## AlAs (aluminium arsenide), (110) thin film, about 14 Å thick, with Sb for the outermost As
DFT (PBEsol) results
average nearest-neighbor distance: 2.464 Å
height difference Δz between the highest and lowest atoms: 13.06 Å
first-neighbor distance from a substitutional site to the film's host atoms: 2.581 Å

## NaCl-type rubidium bromide, (110)-oriented surface, 7.4 Å film
r2SCAN meta-GGA results
average nearest-neighbor distance: 3.411 Å
film thickness (nucleus to nucleus): 4.793 Å
minimum interatomic distance: 3.396 Å

## orthorhombic SnS (stannous sulfide) in Pnma, (010)-oriented surface, 4.0 Å film
DFT (PBEsol) results
average nearest-neighbor distance: 2.553 Å
film thickness (nucleus to nucleus): 1.939 Å
minimum interatomic distance: 2.553 Å

## orthorhombic AgCuS (copper silver sulfide) in Pnma, (010)-oriented surface, 5.9 Å film
DFT (PBEsol) results
average nearest-neighbor distance: 2.235 Å
film thickness (nucleus to nucleus): 4.573 Å
minimum interatomic distance: 2.125 Å

## rhombohedral C (carbon) in R-3m, atomically thin sheet, 3 layers
rev-vdW-DF2 results
average nearest-neighbor distance: 1.423 Å
height difference Δz between the highest and lowest atoms: 6.838 Å
mean interlayer distance: 3.419 Å

## orthorhombic HfO4V in Cmmm, (010)-oriented surface, 6.6 Å film
DFT (PBEsol) results
average nearest-neighbor distance: 1.901 Å
film thickness (nucleus to nucleus): 5.861 Å
minimum interatomic distance: 1.804 Å

## CoNi2Al3 in P-3m1, (10-10) surface, 7.0 Å film
DFT (PBEsol) results
average nearest-neighbor distance: 2.372 Å
film thickness (nucleus to nucleus): 5.723 Å
minimum interatomic distance: 2.309 Å

## rhombohedral K4PdPt in R-3m, (11-20)-oriented surface, 5.4 Å film
DFT (PBEsol) results
average nearest-neighbor distance: 3.116 Å
film thickness (nucleus to nucleus): 2.814 Å
minimum interatomic distance: 3.091 Å